Simulation summary

At the PBEsol level, Ru5Co3Al8 in Pmmm shows a maximum first-shell Ru–neighbour separation r_max of 2.961 Å. According to r²SCAN, Co2CrNa3O6 in C2/m has a net magnetization of 0.25 Bohr magnetons per atom. At the MACE-MPA-0 (machine-learned potential) level, AlTaCSi in R3m (remark: without LO-TO splitting) shows a highest phonon wavenumber at q = 0 (without LO–TO splitting) of 448 cm-1. According to r2SCAN+D3(BJ), HfZrTi2Se8 in P3m1 has a formation energy per atom of -1.42 eV atom⁻¹. At the PBE level, SnO2 in Fd-3m (at 1.5 GPa) shows an electron effective mass of 0.25 mₑ. Measurements on SnO2 (P42/mnm) at ambient pressure find an electron mass of 0.3 m_e (density-of-states). At the PBEsol level, LaK3Cl6 in Fm-3m (remark: doubtful) shows a reciprocal of the direction-averaged inverse hole effective mass of 2.604 mₑ. At the PBE level, Fe2Cr2C in P4/mmm (remark: doubtful) shows an a-axis lattice constant of 3.667 Å, a c-axis lattice parameter of 3.833 Å, a theoretical density of 7.334 g/cm³ and a mean distance to the closest neighbouring atom of 2.002 Å. According to PBE, wurtzite GaN in P63mc (+1% biaxial strain in the (0001) plane) has a strain perpendicular to the (0001) plane of -0.446 %. At the r²SCAN level, ordered Ge0.125Si0.875C in Cm shows a theoretical density of 3.606 g/cm³, a mean distance to the closest neighbouring atom of 1.887 Å, an a-axis lattice constant of 20.97 Å, a unit-cell parameter b of 3.096 Å, a c-axis lattice parameter of 5.361 Å and a lattice angle β of the conventional cell of 104.8 °. At the PBEsol level, Ni3Cu3Sn2 in R-3m (at 7.5 GPa) shows a V/N of 12.5 Å³ per atom. According to LDA, rock-salt CdSe (remark: doubtful) has an average DOS within approximately ±0.2 eV of the Fermi level of 0.190 states/eV per atom. According to r2SCAN+D3(BJ), YbSi in Cmcm (+0.8% uniaxial strain along [100]) has a V/N of 22.5 Å³ per atom.